RPBE at r2SCAN's lattice gives a missing Zn atom neighboring N incorporated on the Se sublattice in zinc-blende ZnSe (charge -2, C3v symmetry, local vibrational mode: the highest of 2, 2-fold degenerate) a harmonic wavenumber (64-site cell, one k-point) of 559 cm-1.

HSE06 ΔSCF on r2SCAN+rVV10 geometries gives an F atom (bonded to 2 Cu of the surface) of reacted NF3 (split into NO (with O from the slab, with no bond to the surface) and 3 × F (on Cu)) on clean Cu₂O(111) slab (coverage 0.81 per nm²) (remark: not checked against measurements; another termination may be more stable; the surface is metastable, as it has a lower form; includes a rearrangement of the slab; other products may be lower; less sure, as electrons probably drifted into a level that the hole pulls down) a core-level F 1s binding-energy shift (relative to F bonded to N in gaseous NF3) of -7.17 eV.

r²SCAN predicts that an O atom (bonded to 1 In, 1 Ga and 2 Zn; 3.02 Å from the defect) at interstitial H (charge +1; as a hydroxyl; nearest metals Ga at 2.4 Å, Ga at 2.5 Å, Ga at 2.5 Å, Zn at 2.6 Å and In at 3.1 Å) in a-InGaZnO (In:Ga:Zn = 1:3:2) (remark: such values missed their lab check; a learned potential made the glass) has a quadrupole coupling C_Q of ¹⁷O of 2.26 MHz and a field-gradient asymmetry η of 0.81.

r2SCAN+rVV10 gives a short-circuited metal-ferroelectric-metal capacitor with (001)-oriented Pca21 Hf₀.₅Zr₀.₅O₂ and CoAl(110) electrodes (8 cation planes thick, ordered alloy, CsCl-type CoAl strained to fit the film, abrupt single-domain model, polarization counted from cubic fluorite) (remark: not checked against measurements; the electrode is strained by up to 6.9%; sensitive to spin) an out-of-plane electric field in the film (negative if it opposes the polarization) of 6.7 MV/cm.